Simulation summary

Task: estimate the ωB97M-V//ωB97X-D3(BJ) result for gaseous Co(CO)2(NO)(OH2) (name: aquadicarbonyl(nitrosyl)cobalt) (remark: spin-contaminated).
Answer: Co 3d contribution to the orbital from which the electron is removed in vertical ionisation 46 %, N 2p contribution to the orbital from which the electron is removed in vertical ionisation 22 %, O 2p contribution to the orbital from which the electron is removed in vertical ionisation 20 %, C 2p contribution to the orbital from which the electron is removed in vertical ionisation 9 % and r$_{rms}$ of the orbital vacated on vertical ionisation 1.6 Å